First-principles data

r2SCAN+rVV10 with HSE06 band edges predicts that a fluorite-type NiSi2(110)/monoclinic InGa3N4(010) [wurtzite (11-20)] Schottky contact (remark: this method failed a lab check: a barrier's change between two metals on one substrate) has a ΦBn of -0.09 eV and a ΦBp of 2.27 eV.
r²SCAN gives the crystalline IrPt–HfO2 interface, with 7 interfacial O atoms per nm² (remark: a learned potential made the glass) a Φm of the separated electrode of 6.669 eV and an unrelaxed interfacial separation energy per unit area of 1.663 J/m².